* CrMoPd8 (#83): BEEF-vdW (remark: not the ground state) density of states within about 0.2 eV of the Fermi level 0.940 states/eV per atom, spin polarisation near the Fermi level 16.73 %, largest spin moment on one atom 3.285 μB
* Al2CO (#115): PBEsol bulk modulus 156 GPa
* F6PdSr (#225), (001) plane strained biaxially by +2%: PBEsol (remark: without LO-TO splitting) highest zone-center phonon frequency 597 cm⁻¹
* Pt3SSe5 (P3m1): optPBE-vdW density of states within about 0.2 eV of the Fermi level 0.119 states/eV per atom
* Cu6SSe3 (#146): MACE-MPA-0 (machine-learned potential) transverse speed of sound in a polycrystal 1.788 km/s, elastic Debye temperature 232.2 K
* MgSSeZn (#25): SCAN0 calculated band gap 4.15 eV
* Y3AlN4 (R-3m): r2SCAN density 5.564 g/cm³, mean distance to the nearest neighbour 2.334 Å, lattice constant a 3.343 Å, lattice constant c 32.36 Å, mean distance from the Y site to its 6 nearest neighbours 2.401 Å
* C2N2VZr3 (#166): r2SCAN (remark: not the ground state; doubtful) density 6.692 g/cm³, mean distance to the nearest neighbour 2.251 Å, lattice constant a 3.228 Å, lattice constant c 31.07 Å, mean distance from the Zr site to its 6 nearest neighbours 2.305 Å